DFT results

| Crystal | Symmetry | Case | Method | Remark | Result | experimental value |
|---|---|---|---|---|---|---|
| Na₂O₄Se | Fddd, orthorhombic | uniaxial [001] strain of +1.6% | PBE | - | maximum distance from O to its first-shell neighbors 1.676 Å; mean transverse strain ε_trans -0.372 % | - |
| ordered HgS₀.₂₅Se₀.₂₅Te₀.₅ | Cm, monoclinic | - | PET-MAD-S 1.6 (machine-learned potential) | - | average volume per atom 31.6 Å³ per atom | - |
| Janus SnSSe | P3m1 | +0.75% biaxial strain in the (0001) plane | LDA (VWN) | - | electron effective mass m* 0.30 m_0 | - |
| Mo4S3Se5 | P3m1 | +0.8% biaxial strain in the (0001) plane | PBE+D3(BJ) | - | strain-induced change in total energy 1.769 meV atom⁻¹; average of the two in-plane principal stresses (tension taken as positive) 1.950 GPa | - |
| WC-type CV | - | - | WC | - | magnetic moment 0.32 Bohr magnetons per atom | - |
| MnP-type AsFe | Pnma, orthorhombic | (001) biaxial strain, ε = +3% | PBE | doubtful | density of states within about 0.2 eV of the Fermi energy 0.333 states/eV per atom | - |
| ordered Sc₀.₈In₀.₂N | I4/m, tetragonal | (001) biaxial strain, ε = +2% | PBEsol | - | strain-induced change in total energy 10.78 meV atom⁻¹; average of the two in-plane principal stresses (tension taken as positive) 7.276 GPa | - |
| Hf3ZrN2 | Amm2 | -2.4% uniaxial strain along [001] | PBEsol | - | density of states within about 0.2 eV of the Fermi energy 0.436 states/eV per atom; strain-induced change in total energy 9.523 meV atom⁻¹; applied uniaxial stress (σ > 0 for tension) -8.477 GPa | - |
| InLiO | C2/m, monoclinic | - | LDA | doubtful: it includes the strain energy of another functional's geometry | heat of formation -1.27 eV atom⁻¹ | - |
| Mo4S3Se2Te3 | Pm | - | LDA | - | electron effective mass m* 0.54 m_0 | - |
| ordered HgSe₀.₅Te₀.₅ | P3m1, trigonal | - | PBE | - | average volume per atom 33.9 Å³ per atom | - |
| F₆ScY | P-3m1, trigonal | - | PBE | - | cell length a 3.873 Å; unit-cell edge length c 8.433 Å; ρ_calc 3.756 g/cm^3; avg. NN distance rNN 2.173 Å | - |
| ordered Hf₀.₂₅Ti₀.₇₅O₂ | P2/m, monoclinic | (001) biaxial strain, ε = +2.4% | PBE | - | maximum distance from Ti to its first-shell neighbors 2.020 Å; relative change in the (001) interplanar spacing -2.823 % | - |
| Gd₃InO₆ | R-3, rhombohedral | - | PBE+U | - | cell length a 9.751 Å; unit-cell edge length c 11.29 Å | - |
| L12 LaPb₃ | - | - | PBE | - | density of states within about 0.2 eV of the Fermi energy 0.697 states/eV per atom; VRH shear modulus G 19.36 GPa; Hill Young's modulus EH 51.08 GPa; elastic stiffness constant C11 64.04 GPa; elastic stiffness constant C12 38.61 GPa; elastic stiffness constant C44 25.66 GPa | - |
| AlBiFe2O6 | R3 | on the lattice of TiBiFe2O6 | PBE+U | - | maximum spin magnetic moment on a single atom 4.128 μ_B | - |
| AgInSe₂ | P4/nmm, tetragonal | (001) biaxial strain, ε = -1.5% | RPBE | - | density of states within about 0.2 eV of the Fermi energy 0.262 states/eV per atom | - |
| ordered Si₃.₅Ge₁.₅C₂ | Imm2, orthorhombic | (001) biaxial strain, ε = +3% | PBEsol | - | cell length a 3.388 Å; unit cell dimension b 24.68 Å; unit-cell edge length c 4.872 Å; ρ_calc 3.769 g/cm^3; avg. NN distance rNN 2.040 Å; shortest bond length from Ge to its first coordination sphere 2.303 Å | - |
| AgAlCo₂ | P-6m2, hexagonal | - | PBE | - | heat of formation 0.10 eV atom⁻¹ | - |
| ordered K₀.₅Na₁.₅Ga₃ | I4mm, tetragonal | (001) biaxial strain, ε = -1.5% | LDA | - | average volume per atom 22.3 Å³ per atom | - |
| Ge₇Si₄Sn₃ | R3m, rhombohedral | (0001)-plane biaxial strain: +1.6%, cell clamped out of plane | PBE | - | strain-induced change in total energy 5.362 meV atom⁻¹; average of the two in-plane principal stresses (tension taken as positive) 2.161 GPa | - |
| cubic H₂Lu | - | - | TPSS | - | density of states within about 0.2 eV of the Fermi energy 0.177 states/eV per atom; ⟨vF⟩ 7.622 10⁵ m/s | - |
| LaO₃Sc | P6₃/mmc, hexagonal | uniaxial [0001] strain of +3% | PBEsol | - | cell length a 3.702 Å; unit-cell edge length c 12.59 Å; ρ_calc 5.152 g/cm^3; avg. NN distance rNN 2.140 Å; shortest bond length from Sc to its first coordination sphere 2.053 Å; maximum distance from Sc to its first-shell neighbors 2.138 Å | unstrained LaO3Sc (perovskite, Pnma): density 5.786 g/cm³ (from unit-cell volume) |
| ordered Ge₀.₆₂₅Sn₀.₃₇₅ | P3m1, trigonal | - | PBEsol | - | average volume per atom 27.1 Å³ per atom | - |